compound, symmetry, case, theory, remark, result
CsTh2(PO4)3(1 1 0), C2/c, "terminated by O (out of PO), with 2 O, Cs, P (out of PO) and O beneath", DFT-r2SCAN, -, vertical relaxation of surface oxygen (negative towards the centre of the slab) -0.04 Å
RhPSe, P213, "I atom occupying a Se lattice site (ISe), in the growth regime where the defect forms most readily", r2SCAN with HSE06 band edges, further charges may be stable, formation energy (EF = Eg/2) 2.48 eV